First-principles data

With r²SCAN on HSE06 geometries, we obtain for vanadium on the silicon site next to magnesium on the silicon site in 4H-silicon carbide in P6_3mc, No. 186 (4H polytype, charge -2, spin 1/2, on the quasi-cubic site of Si and the quasi-cubic site of Si, about C1 symmetry, nucleus: Si with 4 C at 1.81 to 1.90 Å, 3.1 Å from the atom with the most spin) (remark: the isotropic part lacks core polarization) a Fermi-contact hyperfine coupling a for silicon-29 of -33.4 MHz and a silicon-29 dipolar hyperfine coupling constant (A∥ − A_iso)/2 of -1.81 MHz.
With hybrid DFT (HSE06), we obtain for a phosphorus–fluorine defect pair (P_Si–F_O) in sinoite (disilicon dinitride oxide) (charge +1, spin 1/2, about C1 symmetry, nucleus: Si with 1 O at 1.61 Å and 3 N at 1.71 to 1.76 Å, 3.07 Å from the atom with the most spin) (remark: the isotropic part lacks core polarization) a Fermi-contact hyperfine coupling a for silicon-29 of -10.3 MHz and a silicon-29 dipolar hyperfine coupling constant (A∥ − A_iso)/2 of -1.23 MHz.
With r²SCAN on HSE06 geometries, we obtain for Ga on Si's site next to Ga on Si's site in zinc-blende SiGe in F-43m (an ordered alloy, charge -1, spin 1/2, about C2v symmetry, nucleus: Si with 4 Ge at 2.40 Å, 6.05 Å from the atom with the most spin, mean of 2 alike) (remark: the cell is far too small for this state; the isotropic part lacks core polarization) a Fermi-contact hyperfine coupling a for silicon-29 of -7.02 MHz and a silicon-29 dipolar hyperfine coupling constant (A∥ − A_iso)/2 of -3.06 MHz.
Calculations on a manganese–gallium defect pair (Mn_i–Ga_Si) in silicon (charge +1, spin 5/2, about C3v symmetry, nucleus: Si with 4 Si at 2.35 to 2.36 Å, 4.48 Å from the atom with the most spin, mean of 6 alike) with PBEsol on HSE06 geometries (remark: the isotropic part lacks core polarization) yield a Fermi-contact hyperfine coupling a for silicon-29 of -1.65 MHz and a silicon-29 dipolar hyperfine coupling constant (A∥ − A_iso)/2 of -0.26 MHz.